Relaxed structures from a DFT study of interstitial B at the 90° Shockley partial in C (Fd-3m)

They can include metastable forms and reference structures, such as a clean host or a free molecule. Learned potentials proposed many of the starting structures, and made any amorphous part.

The defect in the dipole's cell (BC576, charge -2, net moment 1 μB), relaxed in r2SCAN:
577
Lattice="12.3639 -12.4029 0.0097 13.8274 12.4029 -0.0127 0 0 10.0687" pbc="T T T"
C 12.927 -10.567 0.009
C 14.337 -10.039 0.014
C 14.278 -8.497 0.011
C 15.698 -7.968 0.01
C 11.344 -6.433 0.006
C 15.681 -6.448 0.012
C 12.797 -5.925 0.01
C 17.117 -5.946 0.006
C 12.814 -4.383 0.014
C 17.123 -4.44 0.017
C 18.56 -3.966 0.026
C 14.272 -3.883 0.018
C 9.897 -3.836 0.006
C 18.572 -2.479 0.036
C 22.785 -2.369 -0.001
C 9.958 -2.285 0.012
C 14.338 -2.342 0.024
C 15.795 -1.856 0.031
C 2.356 -1.815 0.011
C 11.473 -1.789 0.016
C 15.932 -0.306 0.048
C 2.195 -0.247 0.029
C 11.626 -0.244 0.027
C 0.708 0.266 0.011
C 4.981 0.316 0.045
C 13.11 0.257 0.021
C 17.705 1.702 0.038
C 13.258 1.803 0.018
C 4.835 1.89 0.007
C 8.999 1.93 0.022
C 14.754 2.305 0.02
C 10.433 2.379 0.012
C 10.488 3.905 0.008
C 14.826 3.852 0.011
C 11.935 4.399 0.007
C 16.317 4.354 0.009
C 11.953 5.933 0.003
C 16.325 5.915 0.001
C 7.635 5.95 -0.001
C 13.4 6.443 0.001
C 17.795 6.439 -0.005
C 9.073 6.451 0.009
C 9.058 7.97 0.013
C 13.377 7.987 -0.004
C 17.768 8.007 -0.008
C 10.479 8.495 -0.001
C 14.817 8.506 -0.005
C 14.75 10.054 -0.006
C 17.418 0.145 0.083
C 8.775 0.448 0.178
C 7.274 0.458 0.845
C 20.345 0.303 0.989
C 6.948 1.944 1.141
C 7.663 -3.809 1.231
C 7.673 -2.23 1.204
C 21.853 -0.288 1.192
C 24.739 0.259 1.24
C 20.185 1.799 1.176
C 21.624 2.352 1.22
C 21.553 3.886 1.24
C 5.481 4.454 1.234
C 12.574 10.047 1.244
C 13.993 10.572 1.248
C 13.852 12.143 1.246
C 10.757 -10.573 1.256
C 12.18 -10.047 1.264
C 12.112 -8.501 1.265
C 16.425 -8.475 1.263
C 9.176 -7.982 1.256
C 13.544 -7.985 1.269
C 9.148 -6.425 1.257
C 13.52 -6.447 1.27
C 17.837 -6.446 1.26
C 19.282 -5.958 1.27
C 6.187 -5.934 1.259
C 10.61 -5.911 1.265
C 14.959 -5.94 1.272
C 19.275 -4.46 1.28
C 10.621 -4.358 1.269
C 14.972 -4.415 1.277
C 6.171 -4.345 1.253
C 12.098 -3.86 1.274
C 16.41 -3.931 1.28
C 20.692 -3.919 1.291
C 16.454 -2.415 1.29
C 20.645 -2.374 1.302
C 3.127 -2.323 1.27
C 12.163 -2.315 1.28
C 17.876 -1.966 1.301
C 4.588 -1.762 1.28
C 13.644 -1.817 1.283
C 22.035 -1.847 1.252
C 9.262 -1.737 1.254
C 13.772 -0.268 1.287
C 4.436 -0.201 1.341
C 9.515 -0.188 1.317
C 15.246 0.222 1.292
C 2.892 0.291 1.301
C 10.971 0.283 1.293
C 11.103 1.833 1.276
C 15.446 1.77 1.28
C 2.714 1.853 1.266
C 12.569 2.329 1.275
C 16.997 2.259 1.28
C 4.102 2.4 1.26
C 8.328 2.476 1.251
C 17.05 3.821 1.267
C 12.64 3.872 1.267
C 8.348 3.961 1.26
C 18.554 4.326 1.256
C 9.785 4.43 1.262
C 14.109 4.377 1.266
C 9.795 5.944 1.262
C 14.127 5.924 1.26
C 18.543 5.917 1.251
C 15.59 6.437 1.257
C 11.231 6.451 1.258
C 11.21 7.983 1.253
C 15.564 7.993 1.254
C 12.638 8.503 1.251
C 17.02 8.525 1.253
C 17.98 -0.445 1.356
C 19.276 -0.04 1.8
C 7.371 -0.158 2.319
C 6.207 2.468 2.437
C 12.929 -10.567 2.525
C 14.339 -10.037 2.531
C 9.923 -8.507 2.517
C 14.278 -8.498 2.528
C 11.369 -7.986 2.523
C 15.699 -7.975 2.527
C 6.93 -6.454 2.517
C 15.68 -6.454 2.53
C 11.343 -6.436 2.525
C 17.115 -5.953 2.527
C 8.4 -5.91 2.514
C 12.795 -5.928 2.529
C 17.118 -4.451 2.538
C 12.811 -4.386 2.533
C 8.398 -4.332 2.51
C 18.555 -3.987 2.543
C 14.268 -3.888 2.537
C 5.433 -3.818 2.518
C 9.891 -3.831 2.528
C 22.792 -2.374 2.504
C 9.941 -2.275 2.537
C 14.329 -2.349 2.543
C 5.389 -2.221 2.512
C 15.779 -1.867 2.549
C 2.348 -1.817 2.523
C 11.463 -1.786 2.543
C 7.02 -1.697 2.451
C 24.052 -0.271 2.483
C 2.189 -0.247 2.533
C 22.548 0.239 2.452
C 0.712 0.266 2.515
C 17.689 1.697 2.533
C 13.255 1.804 2.537
C 22.377 1.807 2.487
C 4.81 1.939 2.526
C 8.968 1.879 2.521
C 19.325 2.138 2.497
C 14.75 2.305 2.534
C 23.819 2.344 2.501
C 10.418 2.355 2.53
C 19.302 3.808 2.515
C 10.48 3.893 2.522
C 14.826 3.854 2.525
C 6.203 3.963 2.475
C 11.932 4.392 2.523
C 16.317 4.356 2.52
C 20.779 4.369 2.504
C 7.633 4.454 2.511
C 11.951 5.928 2.516
C 16.327 5.919 2.515
C 7.636 5.952 2.52
C 9.076 6.447 2.519
C 13.399 6.44 2.515
C 17.802 6.444 2.51
C 9.063 7.961 2.523
C 13.376 7.984 2.51
C 17.779 8.023 2.508
C 10.483 8.49 2.506
C 14.816 8.504 2.51
C 14.748 10.052 2.506
C 11.832 10.562 2.495
C 18.549 -2.515 2.568
C 15.889 -0.317 2.559
C 11.614 -0.242 2.561
C 17.326 0.125 2.561
C 8.822 0.319 2.558
C 13.101 0.257 2.554
C 19.924 -1.973 2.681
C 5.031 0.444 2.697
C 19.527 -0.538 3.087
C 6.521 0.453 3.378
C 18.067 -0.5 3.724
C 21.95 -0.312 3.708
C 24.75 0.253 3.747
C 6.851 1.931 3.673
C 10.756 -10.58 3.774
C 12.18 -10.05 3.783
C 12.112 -8.503 3.783
C 16.424 -8.47 3.791
C 9.167 -8.001 3.776
C 13.545 -7.985 3.787
C 9.141 -6.436 3.776
C 13.521 -6.446 3.789
C 17.84 -6.448 3.781
C 19.282 -5.959 3.792
C 6.183 -5.936 3.775
C 10.607 -5.918 3.783
C 14.962 -5.938 3.791
C 19.284 -4.463 3.802
C 10.619 -4.362 3.786
C 14.975 -4.412 3.796
C 6.17 -4.349 3.774
C 20.725 -3.976 3.81
C 12.098 -3.862 3.792
C 16.415 -3.926 3.799
C 7.657 -3.811 3.767
C 20.708 -2.486 3.835
C 16.453 -2.41 3.812
C 3.117 -2.332 3.776
C 12.166 -2.317 3.799
C 7.665 -2.228 3.752
C 17.872 -1.977 3.811
C 22.08 -1.892 3.759
C 4.556 -1.763 3.775
C 13.648 -1.816 3.803
C 9.222 -1.738 3.814
C 13.783 -0.267 3.812
C 4.288 -0.194 3.838
C 15.256 0.227 3.81
C 2.843 0.285 3.803
C 10.921 0.29 3.831
C 20.147 1.702 3.795
C 11.094 1.833 3.797
C 15.443 1.775 3.793
C 2.711 1.856 3.784
C 12.567 2.327 3.793
C 16.98 2.27 3.778
C 21.599 2.299 3.761
C 4.102 2.415 3.787
C 8.293 2.394 3.762
C 17.041 3.828 3.775
C 8.331 3.923 3.769
C 12.639 3.872 3.784
C 21.534 3.856 3.763
C 18.544 4.336 3.764
C 5.484 4.449 3.756
C 9.777 4.409 3.776
C 14.109 4.375 3.782
C 9.793 5.929 3.776
C 14.127 5.922 3.776
C 18.538 5.92 3.767
C 11.233 6.439 3.771
C 15.589 6.435 3.773
C 11.216 7.969 3.764
C 15.563 7.989 3.769
C 12.643 8.496 3.764
C 17.015 8.521 3.766
C 12.583 10.04 3.757
C 14 10.569 3.761
C 13.864 12.141 3.756
C 9.368 -0.193 3.865
C 20.498 0.161 3.948
C 6.428 -0.178 4.832
C 12.931 -10.567 5.044
C 14.34 -10.038 5.049
C 9.918 -8.518 5.035
C 14.28 -8.495 5.046
C 11.367 -7.99 5.041
C 15.702 -7.965 5.046
C 6.923 -6.46 5.034
C 11.341 -6.438 5.043
C 15.686 -6.441 5.048
C 8.396 -5.922 5.031
C 12.797 -5.926 5.047
C 17.126 -5.937 5.044
C 8.4 -4.345 5.025
C 5.4 -3.847 5.032
C 9.895 -3.84 5.042
C 22.823 -2.418 5.017
C 5.34 -2.292 5.025
C 9.957 -2.286 5.049
C 2.357 -1.816 5.045
C 6.794 -1.723 4.962
C 15.972 -0.298 5.047
C 24.091 -0.283 5
C 17.5 0.168 5.024
C 22.641 0.19 4.96
C 0.714 0.265 5.044
C 17.693 1.722 5.016
C 22.38 1.764 5.014
C 4.835 1.889 5.042
C 19.269 2.224 5.016
C 23.818 2.333 5.023
C 6.209 2.448 4.97
C 10.433 2.378 5.047
C 19.275 3.809 5.019
C 10.489 3.903 5.041
C 14.825 3.853 5.043
C 6.199 3.952 5.004
C 7.632 4.441 5.027
C 11.936 4.397 5.04
C 16.314 4.354 5.037
C 20.764 4.352 5.019
C 7.638 5.941 5.035
C 11.955 5.93 5.035
C 16.324 5.915 5.033
C 9.083 6.426 5.039
C 13.401 6.441 5.033
C 17.793 6.44 5.027
C 9.078 7.925 5.043
C 13.38 7.984 5.028
C 17.767 8.007 5.025
C 10.499 8.462 5.021
C 14.819 8.504 5.028
C 14.753 10.052 5.026
C 11.853 10.545 5.011
C 12.814 -4.382 5.052
C 17.139 -4.422 5.055
C 14.277 -3.879 5.055
C 18.587 -3.94 5.063
C 18.618 -2.418 5.075
C 14.342 -2.336 5.063
C 20.072 -1.959 5.111
C 11.472 -1.789 5.054
C 15.807 -1.846 5.063
C 2.198 -0.248 5.063
C 11.626 -0.244 5.068
C 4.98 0.315 5.08
C 13.113 0.257 5.064
C 13.259 1.804 5.055
C 8.999 1.93 5.057
C 14.754 2.306 5.051
C 8.775 0.448 5.214
C 20.405 -0.46 5.317
C 7.274 0.458 5.88
C 21.912 -0.447 6.11
C 7.672 -2.231 6.238
C 6.948 1.943 6.176
C 10.762 -10.582 6.288
C 12.183 -10.049 6.298
C 12.114 -8.502 6.299
C 16.427 -8.473 6.298
C 9.155 -8.021 6.29
C 13.547 -7.982 6.303
C 9.132 -6.445 6.292
C 13.526 -6.44 6.305
C 17.841 -6.444 6.295
C 19.282 -5.96 6.305
C 6.182 -5.935 6.292
C 10.604 -5.922 6.3
C 14.97 -5.927 6.307
C 19.287 -4.46 6.315
C 10.617 -4.363 6.303
C 14.989 -4.394 6.311
C 6.169 -4.346 6.287
C 20.726 -3.992 6.318
C 12.099 -3.86 6.31
C 16.44 -3.896 6.313
C 7.661 -3.81 6.265
C 20.727 -2.514 6.33
C 16.501 -2.358 6.32
C 3.126 -2.323 6.305
C 12.167 -2.313 6.316
C 17.955 -1.88 6.326
C 22.117 -1.946 6.272
C 4.587 -1.762 6.314
C 13.657 -1.811 6.32
C 9.261 -1.738 6.289
C 13.803 -0.266 6.323
C 18.112 -0.328 6.313
C 15.314 0.234 6.323
C 19.573 0.151 6.335
C 24.752 0.248 6.269
C 2.892 0.291 6.336
C 10.972 0.284 6.33
C 19.914 1.698 6.295
C 11.104 1.833 6.312
C 15.463 1.776 6.311
C 2.716 1.853 6.301
C 21.553 2.218 6.27
C 12.571 2.329 6.312
C 16.995 2.261 6.307
C 4.103 2.401 6.294
C 8.329 2.474 6.287
C 17.043 3.825 6.297
C 21.504 3.822 6.274
C 12.641 3.873 6.303
C 8.349 3.958 6.295
C 18.538 4.339 6.287
C 9.788 4.424 6.299
C 14.11 4.376 6.301
C 5.482 4.455 6.269
C 9.802 5.932 6.299
C 14.128 5.923 6.295
C 18.536 5.923 6.284
C 11.237 6.442 6.295
C 15.589 6.436 6.292
C 11.221 7.97 6.289
C 15.564 7.992 6.289
C 12.646 8.495 6.286
C 17.019 8.526 6.287
C 12.586 10.036 6.278
C 13.999 10.568 6.282
C 13.858 12.14 6.279
C 4.435 -0.201 6.376
C 9.515 -0.188 6.353
C 7.37 -0.158 7.353
C 9.918 -8.518 7.546
C 6.924 -6.458 7.547
C 8.395 -5.917 7.546
C 8.396 -4.335 7.542
C 5.388 -2.22 7.546
C 7.019 -1.697 7.485
C 20.064 -0.491 7.514
C 24.055 -0.282 7.504
C 22.562 0.205 7.472
C 22.373 1.771 7.506
C 23.816 2.332 7.523
C 6.207 2.468 7.472
C 19.275 3.821 7.55
C 6.204 3.962 7.509
C 20.766 4.359 7.535
C 7.634 4.452 7.545
C 17.8 6.448 7.545
C 13.377 7.984 7.548
C 17.777 8.025 7.543
C 14.816 8.504 7.547
C 14.747 10.051 7.544
C 11.845 10.553 7.533
C 12.931 -10.566 7.559
C 14.341 -10.036 7.565
C 14.28 -8.495 7.561
C 11.368 -7.989 7.554
C 15.703 -7.97 7.561
C 11.342 -6.437 7.557
C 15.687 -6.444 7.563
C 12.799 -5.925 7.562
C 17.124 -5.939 7.558
C 12.818 -4.38 7.566
C 17.136 -4.424 7.568
C 14.282 -3.875 7.569
C 18.574 -3.943 7.572
C 5.432 -3.817 7.552
C 9.89 -3.832 7.561
C 18.601 -2.433 7.584
C 22.816 -2.396 7.551
C 9.941 -2.275 7.57
C 14.352 -2.331 7.574
C 20.026 -1.959 7.573
C 2.348 -1.818 7.559
C 11.467 -1.785 7.576
C 15.824 -1.837 7.582
C 15.992 -0.291 7.599
C 2.188 -0.247 7.57
C 11.621 -0.242 7.593
C 17.519 0.185 7.635
C 0.71 0.265 7.552
C 8.822 0.319 7.593
C 13.119 0.259 7.585
C 17.7 1.731 7.597
C 13.263 1.804 7.572
C 4.81 1.939 7.56
C 8.968 1.879 7.556
C 19.275 2.247 7.557
C 14.761 2.305 7.571
C 10.419 2.355 7.566
C 10.481 3.893 7.56
C 14.828 3.853 7.562
C 11.933 4.392 7.561
C 16.317 4.354 7.559
C 7.638 5.95 7.555
C 11.952 5.928 7.556
C 16.327 5.919 7.551
C 9.082 6.434 7.56
C 13.4 6.44 7.553
C 9.075 7.935 7.564
C 10.494 8.475 7.551
C 5.03 0.443 7.732
C 6.521 0.453 8.412
C 20.534 0.21 8.634
C 20.159 1.738 8.746
C 6.851 1.932 8.707
C 10.755 -10.578 8.802
C 12.18 -10.05 8.812
C 12.112 -8.502 8.814
C 16.424 -8.469 8.824
C 9.171 -7.994 8.803
C 13.546 -7.984 8.819
C 9.143 -6.432 8.806
C 13.524 -6.443 8.82
C 17.84 -6.445 8.812
C 19.282 -5.952 8.82
C 6.184 -5.933 8.808
C 10.609 -5.915 8.814
C 14.965 -5.933 8.822
C 19.281 -4.452 8.829
C 10.621 -4.361 8.817
C 14.982 -4.403 8.827
C 6.17 -4.348 8.806
C 20.717 -3.955 8.826
C 12.102 -3.859 8.823
C 16.426 -3.911 8.83
C 7.658 -3.81 8.8
C 20.693 -2.454 8.834
C 16.481 -2.384 8.84
C 3.117 -2.332 8.811
C 12.171 -2.315 8.828
C 7.665 -2.227 8.786
C 22.072 -1.871 8.803
C 4.555 -1.763 8.81
C 13.658 -1.812 8.831
C 9.222 -1.738 8.847
C 13.801 -0.266 8.836
C 21.958 -0.289 8.759
C 15.291 0.231 8.845
C 2.842 0.285 8.838
C 24.73 0.255 8.788
C 11.095 1.833 8.83
C 15.457 1.776 8.836
C 2.71 1.857 8.818
C 12.569 2.327 8.826
C 16.993 2.266 8.844
C 21.609 2.315 8.772
C 4.102 2.416 8.82
C 8.293 2.395 8.797
C 17.044 3.829 8.824
C 8.331 3.924 8.804
C 12.641 3.872 8.82
C 21.542 3.867 8.787
C 18.54 4.348 8.807
C 9.777 4.412 8.816
C 14.11 4.375 8.819
C 5.484 4.451 8.788
C 9.791 5.933 8.818
C 14.127 5.923 8.813
C 18.537 5.926 8.803
C 11.231 6.444 8.815
C 15.589 6.435 8.81
C 11.212 7.977 8.811
C 15.563 7.99 8.805
C 12.64 8.5 8.806
C 17.015 8.521 8.802
C 12.578 10.046 8.8
C 13.996 10.571 8.802
C 13.854 12.141 8.796
C 17.915 -1.926 8.864
C 4.287 -0.194 8.873
C 9.368 -0.193 8.897
C 10.923 0.29 8.862
C 18.132 -0.431 8.986
B 19.739 -0.399 9.745
C 6.428 -0.178 9.866
C 6.795 -1.723 9.996
C 22.585 0.244 10.033
C 22.396 1.816 10.037
C 19.348 2.239 10.039
C 23.827 2.35 10.045
C 6.209 2.449 10.004
C 19.295 3.814 10.048
C 6.199 3.954 10.037
C 9.928 -8.502 10.065
C 11.371 -7.983 10.072
C 6.93 -6.45 10.064
C 8.403 -5.912 10.063
C 8.403 -4.341 10.058
C 5.401 -3.847 10.066
C 5.341 -2.292 10.059
C 19.958 -1.942 10.065
C 24.058 -0.266 10.052
C 7.632 4.446 10.06
C 20.781 4.377 10.051
C 11.829 10.565 10.056
